First-principles data

HSE06 hybrid DFT gives a (010)-oriented surface of monoclinic Ge2Sb2Te5 (GST) (No. 8) (12.2 Å film) a conduction band minimum below the vacuum level of 4.07 eV.
GGA-PBEsol predicts that a tetragonal ordered Sc0.6In0.2Al0.2N(110) slab (No. 107) (4.4 Å film) has a conduction band minimum below the vacuum level of 3.10 eV.
rSCAN gives a hexagonal-diamond germanium(0001) slab (16.8 Å film, hydrogen-capped) a conduction band minimum below the vacuum level of 4.30 eV.
GGA-PBE gives a sheet of Cd2MgZnCl8 a conduction band minimum below the vacuum level of 3.87 eV.
HSE06@PBE gives a sheet of PbO (Pmn21) (1 layer) a conduction band minimum below the vacuum level of 2.27 eV.
PBEsol+D3 predicts that a monoclinic AlAs3Ga2In3P3(010) slab (No. 8) (18.3 Å film) has a conduction band minimum below the vacuum level of 4.01 eV.
DFT-LDA gives a (111)-oriented surface of cubic Na2Te (sodium telluride) (No. 225) (4.1 Å film) a conduction band minimum below the vacuum level of 2.14 eV.
RPBE+D3 predicts that a nanosheet of monoclinic ordered BiSbSe1.5Te1.5 (No. 8) (1 layer) (remark: doubtful) has a conduction band minimum below the vacuum level of 4.56 eV.